Calculated properties

Compound  Space group  Functional  Magnetic moment [Bohr magnetons per atom]
Mg4In2N  I41/amd  r2SCAN  0.00